bare (0001) face of beta-Si$_3$N$_4$, surface Si atom (bonded to 3 N, and to O of the adsorbate; 0.3 Å below the adsorbate-free surface's top heavy atom) beside reacted acetic acid (split into C2H3O (on N and Si) and OH (on Si)), adsorbed at a surface density of 0.67 × 10¹⁴ per cm²
functional: r2SCAN+rVV10
remark: the surface is metastable, as it has a lower form; other products may be lower
shortest Si–N bond: 1.62 Å
longest Si–N bond: 1.79 Å
length of the Si-O bond to the adsorbed species: 1.73 Å